{"compound": "amorphous ternary oxide containing indium and gallium in a mole ratio of 1 to 1", "system": "O atom (bonded to 1 In and 2 Ga; 3.65 Å from the defect) at interstitial H (charge +1; as a hydroxyl; nearest metals In at 2.6 Å, In at 2.7 Å, Ga at 2.8 Å, In at 2.8 Å and Ga at 2.9 Å)", "method": "r2SCAN", "remark": "such values missed their lab check; a learned potential made the glass", "¹⁷O QCC (C_Q) [MHz]": 3.78, "EFG asymmetry parameter η": 0.57}
{"compound": "amorphous ternary oxide containing gallium and zinc in a mole ratio of 1 to 5", "system": "O atom (bonded to 4 Zn; 2.68 Å from the defect) at interstitial H (charge -1; as H on metal; nearest metals Zn at 1.6 Å, Zn at 1.8 Å, Zn at 1.9 Å, Zn at 3.3 Å and Zn at 3.4 Å)", "method": "LAK on r2SCAN geometries", "remark": "such values missed their lab check; a learned potential made the glass; usually not the lowest form at this charge", "¹⁷O QCC (C_Q) [MHz]": 1.61}
{"compound": "non-crystalline In–Ga–Zn oxide with [In]:[Ga]:[Zn] = 2:1:1", "system": "O atom (of a hydroxyl; neighbours Zn at 2.02 Å (which has 4 O), Zn at 2.09 Å (5 O), In at 2.17 Å (6 O); H at 0.996 Å; 1.0 Å from the defect) at interstitial H (charge +1; as a hydroxyl; nearest metals Zn at 2.4 Å, In at 2.6 Å, Zn at 2.6 Å, Ga at 2.7 Å and In at 2.8 Å)", "method": "r2SCAN", "remark": "such values missed their lab check; a learned potential made the glass; includes a lasting rearrangement of the glass", "¹⁷O QCC (C_Q) [MHz]": -3.68, "EFG asymmetry parameter η": 0.43}
{"compound": "non-crystalline In–Ga–Zn oxide with [In]:[Ga]:[Zn] = 4:1:1", "system": "O atom (bonded to 3 In at 2.06 to 2.19 Å), defect-free, quenched sample 4", "method": "HSE06 on r2SCAN geometries", "remark": "such values missed their lab check; a learned potential made the glass", "¹⁷O QCC (C_Q) [MHz]": 5.22}
{"compound": "amorphous In-Ga-Zn oxide (In:Ga:Zn = 4:2:3)", "system": "O atom (bonded to 3 In and 1 Ga; 3.54 Å from the defect) at interstitial H (charge +1; as a hydroxyl; nearest metals Zn at 2.5 Å, Zn at 2.5 Å, In at 2.5 Å, Ga at 2.8 Å and Ga at 2.8 Å)", "method": "HSE06 on r2SCAN geometries", "remark": "such values missed their lab check; a learned potential made the glass", "¹⁷O QCC (C_Q) [MHz]": -2.37}
{"compound": "non-crystalline In–Ga–Zn oxide with [In]:[Ga]:[Zn] = 2:1:3", "system": "O atom (bonded to 2 In, 1 Ga and 1 Zn; 3.57 Å from the defect) at interstitial H (charge +1; as a hydroxyl; nearest metals Ga at 2.4 Å, In at 2.6 Å, In at 2.7 Å, In at 2.8 Å and In at 3.1 Å)", "method": "HSE06 on r2SCAN geometries", "remark": "such values missed their lab check; a learned potential made the glass", "¹⁷O QCC (C_Q) [MHz]": -3.52}
{"compound": "InGaZnO4 in the amorphous state", "system": "O atom (bonded to 2 In and 2 Ga; 2.80 Å from the defect) at an O vacancy (charge 0; the missing O was bonded to 3 In and 1 Ga; nearest metals In at 1.9 Å, In at 2.0 Å, In at 2.5 Å, Ga at 2.5 Å and Ga at 2.9 Å)", "method": "r2SCAN", "remark": "such values missed their lab check; a learned potential made the glass; the sign means little, as η is near 1", "¹⁷O QCC (C_Q) [MHz]": -2.33, "EFG asymmetry parameter η": 0.92}
{"compound": "non-crystalline In–Ga–Zn oxide with [In]:[Ga]:[Zn] = 10:1:1", "system": "O atom (bonded to 3 In and 1 Zn; 2.55 Å from the defect) at interstitial H (charge -1; as H on metal; nearest metals In at 2.0 Å, In at 2.0 Å, In at 2.5 Å, In at 3.0 Å and Zn at 3.1 Å)", "method": "r2SCAN", "remark": "such values missed their lab check; a learned potential made the glass; usually not the lowest form at this charge", "¹⁷O QCC (C_Q) [MHz]": -2.09, "EFG asymmetry parameter η": 0.74}
{"compound": "amorphous In-Ga-Zn oxide (In:Ga:Zn = 3:2:1)", "system": "O atom (bonded to 1 In and 2 Ga; to 2 In and 2 Ga without the defect; 3.62 Å from the defect) at interstitial H (charge +1; as a hydroxyl; nearest metals In at 2.5 Å, In at 2.7 Å, In at 2.7 Å, In at 2.9 Å and Ga at 2.9 Å)", "method": "LAK on r2SCAN geometries", "remark": "such values missed their lab check; a learned potential made the glass", "¹⁷O QCC (C_Q) [MHz]": 3.69}
{"compound": "amorphous In-Ga-Zn oxide (In:Ga:Zn = 1:2:1)", "system": "O atom (bonded to 1 In, 1 Ga and 1 Zn; 2.58 Å from the defect) at interstitial H (charge -1; as H on metal; nearest metals Ga at 1.5 Å, Ga at 2.7 Å, In at 2.8 Å, Ga at 3.0 Å and Ga at 3.0 Å)", "method": "HSE06 on r2SCAN geometries", "remark": "such values missed their lab check; a learned potential made the glass; usually not the lowest form at this charge; includes a lasting rearrangement of the glass", "¹⁷O QCC (C_Q) [MHz]": 5.88}
{"compound": "non-crystalline In–Ga–Zn oxide with [In]:[Ga]:[Zn] = 1:1:4", "system": "O atom (bonded to 1 In, 1 Ga and 2 Zn at 1.84 to 2.35 Å), defect-free, quenched sample 4", "method": "r2SCAN", "remark": "such values missed their lab check; a learned potential made the glass; the sign means little, as η is near 1", "¹⁷O QCC (C_Q) [MHz]": -2.15, "EFG asymmetry parameter η": 0.98}
{"compound": "non-crystalline In–Ga–Zn oxide with [In]:[Ga]:[Zn] = 5:1:6", "system": "O atom (bonded to 2 In and 2 Zn at 2.01 to 2.17 Å), defect-free, quenched sample 1", "method": "HSE06 on r2SCAN geometries", "remark": "such values missed their lab check; a learned potential made the glass", "¹⁷O QCC (C_Q) [MHz]": 2.96}
{"compound": "amorphous ternary oxide containing indium and gallium in a mole ratio of 3 to 1", "system": "O atom (bonded to 3 In at 2.05 to 2.22 Å), defect-free, quenched sample 4", "method": "r2SCAN", "remark": "such values missed their lab check; a learned potential made the glass", "¹⁷O QCC (C_Q) [MHz]": 6.01, "EFG asymmetry parameter η": 0.18}
{"compound": "amorphous In-Ga-Zn oxide (In:Ga:Zn = 1:3:2)", "system": "O atom (bonded to 1 In, 2 Ga and 1 Zn; 2.75 Å from the defect) at an O vacancy holding two H (charge +2; as one H on metal and a hydroxyl; the missing O was bonded to 1 In, 1 Ga and 2 Zn; nearest metals Ga at 1.7 Å, Zn at 2.1 Å, Zn at 2.3 Å, In at 2.8 Å and Ga at 3.5 Å)", "method": "LAK on r2SCAN geometries", "remark": "such values missed their lab check; a learned potential made the glass", "¹⁷O QCC (C_Q) [MHz]": 2.92}
{"compound": "amorphous ternary oxide containing indium and zinc in a mole ratio of 5 to 1", "system": "O atom (bonded to 4 In at 2.12 to 2.22 Å), defect-free, quenched sample 1", "method": "HSE06 on r2SCAN geometries", "remark": "such values missed their lab check; a learned potential made the glass", "¹⁷O QCC (C_Q) [MHz]": 0.77}
{"compound": "amorphous In-Ga-Zn oxide (In:Ga:Zn = 1:4:1)", "system": "O atom (bonded to 3 Ga; to 1 In and 3 Ga without the defect; 3.33 Å from the defect) at interstitial H (charge -1; as a hydroxyl; nearest metals Ga at 2.6 Å, In at 2.7 Å, In at 2.8 Å, In at 2.9 Å and Zn at 2.9 Å)", "method": "LAK on r2SCAN geometries", "remark": "such values missed their lab check; a learned potential made the glass; metals trap two of the electrons, and in HSE06 such forms are almost never as stable as charge +1; includes a lasting rearrangement of the glass", "¹⁷O QCC (C_Q) [MHz]": 5.36}